First-principles data

* dangling bond on a silicon atom with two Si and one O nearest neighbors, in the vicinity of the SiO₂/Si(001) interface, 1.2 Å into the Si from interface 1, total charge 0, reaction: Si-F + H2O → Si-OH + HF: RPBE (remark: one path at one site in one model; not checked against measurements) IS energy vs. isolated neutral passivated site + H₂O(g) -0.14 eV, transition-state energy relative to the isolated neutral passivated site and gas-phase H₂O 1.69 eV, final-state energy relative to the isolated neutral passivated site and gas-phase H₂O 0.62 eV
* dangling bond on a germanium atom with two Ge and one O nearest neighbors, in the vicinity of the GeO₂/Ge(001) interface, 0.9 Å into the Ge from interface 1, total charge 0, reaction: Ge-F + H2O → Ge-OH + HF: RPBE (remark: one path at one site in one model; not checked against measurements) IS energy vs. isolated neutral passivated site + H₂O(g) 0.52 eV, transition-state energy relative to the isolated neutral passivated site and gas-phase H₂O 1.25 eV, final-state energy relative to the isolated neutral passivated site and gas-phase H₂O 0.53 eV
* dangling bond on a silicon atom with two Si and one O nearest neighbors, in the vicinity of the Al₂O₃/Si(001) interface, 0.6 Å into the Si from interface 2, the lower (001) face of Si against Al2O3, total charge 0, reaction: Si-H + H2O → Si-OH + H2: r2SCAN+rVV10 (remark: one path at one site in one model; not checked against measurements) IS energy vs. isolated neutral passivated site + H₂O(g) -1.04 eV, transition-state energy relative to the isolated neutral passivated site and gas-phase H₂O 0.28 eV, final-state energy relative to the isolated neutral passivated site and gas-phase H₂O -1.18 eV
* Si dangling bond (two O neighbors and one Si neighbor) near the interface between SiO₂ and Si₀.₇₅Ge₀.₂₅(110) pseudomorphically strained to Si, 1.4 Å into the amorphous SiO2 from interface 1, total charge 0, reaction: Si-F + H2O → Si-OH + HF: HISS (remark: one path at one site in one model; an end point may not be fully relaxed; the path dips below its start; the reactants have a lower arrangement; not checked against measurements) IS energy vs. isolated neutral passivated site + H₂O(g) 0.77 eV
* •Si≡Si3 defect near the HfO₂/Si(001) interface, 0.7 Å into the Si from interface 2, the lower (001) face of Si against HfO2, total charge 0, reaction: Si-Cl + H2O → Si-OH + HCl: HSE06 (remark: one path at one site in one model; an end point may not be fully relaxed; not checked against measurements) IS energy vs. isolated neutral passivated site + H₂O(g) 0.60 eV, transition-state energy relative to the isolated neutral passivated site and gas-phase H₂O 1.53 eV